gaseous SiMe2(OH)2, name: dihydroxydimethylsilane
functional: CCSD(T)//ωB97X-D3(BJ)
remark: not checked against measurements
vertical ionisation energy (VIE): 10.78 eV
adiabatic IE: 9.65 eV

gaseous Si(NH2)(NMe2)3, name: aminotris(dimethylamino)silane
functional: PBE0-D3(BJ)//ωB97X-D3(BJ)
remark: not checked against measurements
vertical ionisation energy (VIE): 7.42 eV
adiabatic IE: 6.93 eV

gaseous SiHFBr, name: bromofluorosilyl radical
functional: B2GP-PLYP-D3(BJ)//ωB97X-D3(BJ)
remark: not checked against measurements
vertical ionisation energy (VIE): 9.05 eV
vertical electron affinity: 1.29 eV
EA_adiab: 2.11 eV
VDE (anion): 2.81 eV

gaseous SnEt3, name: triethyltin
functional: PBE0-D3(BJ)//ωB97X-D3(BJ)
remark: not checked against measurements
vertical ionisation energy (VIE): 6.91 eV
adiabatic IE: 6.07 eV
vertical electron affinity: 0.90 eV
EA_adiab: 1.51 eV
VDE (anion): 1.86 eV

gaseous RuMe(CO)2, name: dicarbonyl(methyl)ruthenium
functional: ωB97M-V//ωB97X-D3(BJ)
remark: not checked against measurements
vertical ionisation energy (VIE): 8.64 eV
adiabatic IE: 7.14 eV
VDE (anion): 2.10 eV

gaseous TiCl3(OSiH3), name: trichloro(siloxo)titanium
functional: PBE0-D3(BJ)//ωB97X-D3(BJ)
remark: not checked against measurements
vertical ionisation energy (VIE): 10.98 eV
vertical electron affinity: 1.72 eV
EA_adiab: 2.40 eV
VDE (anion): 3.05 eV

gaseous SiMe3(NHtBu), name: (tert-butylamino)trimethylsilane
functional: PBE0-D3(BJ)//ωB97X-D3(BJ)
remark: not checked against measurements
vertical ionisation energy (VIE): 8.05 eV
adiabatic IE: 7.64 eV

gaseous Se(NH2)(NEtMe), name: amido(ethylmethylamido)selenium
functional: r²SCAN-D4//ωB97X-D3(BJ)
remark: not checked against measurements
vertical ionisation energy (VIE): 8.24 eV

gaseous V(OH)2, name: dihydroxovanadium
functional: r²SCAN-D4//ωB97X-D3(BJ)
remark: not checked against measurements
vertical ionisation energy (VIE): 7.84 eV
adiabatic IE: 7.68 eV
vertical electron affinity: 0.06 eV

gaseous Zr(MeCp)Me, name: methyl(methylcyclopentadienyl)zirconium
functional: ωB97M-V//ωB97X-D3(BJ)
remark: not checked against measurements
vertical ionisation energy (VIE): 5.70 eV
adiabatic IE: 5.60 eV
vertical electron affinity: 0.24 eV

gaseous BH2(NH2), name: aminoborane
functional: CCSD(T)//ωB97X-D3(BJ)
vertical ionisation energy (VIE): 11.37 eV

gaseous CF2Cl, name: chlorodifluoromethyl radical
functional: ωB97M-V//ωB97X-D3(BJ)
remark: not checked against measurements
vertical ionisation energy (VIE): 9.90 eV
vertical electron affinity: 0.62 eV
VDE (anion): 3.59 eV

gaseous BCl2(OiPr), name: dichloro(isopropoxy)borane
functional: B2GP-PLYP-D3(BJ)//ωB97X-D3(BJ)
remark: not checked against measurements
vertical ionisation energy (VIE): 11.25 eV
adiabatic IE: 10.39 eV

gaseous ScF2, name: scandium difluoride
functional: B2GP-PLYP-D3(BJ)//ωB97X-D3(BJ)
remark: not checked against measurements
vertical ionisation energy (VIE): 7.18 eV
vertical electron affinity: 1.11 eV
EA_adiab: 1.13 eV
VDE (anion): 1.19 eV

gaseous Ir(CO)4, name: tetracarbonyliridium
functional: B2GP-PLYP-D3(BJ)//ωB97X-D3(BJ)
remark: not checked against measurements
vertical ionisation energy (VIE): 7.25 eV
adiabatic IE: 6.83 eV
vertical electron affinity: 2.10 eV
EA_adiab: 3.17 eV
VDE (anion): 3.96 eV

gaseous CrCl4, name: chromium tetrachloride
functional: r²SCAN-D4//ωB97X-D3(BJ)
remark: not checked against measurements
vertical ionisation energy (VIE): 9.90 eV
adiabatic IE: 9.86 eV
vertical electron affinity: 2.86 eV
EA_adiab: 3.59 eV
VDE (anion): 4.13 eV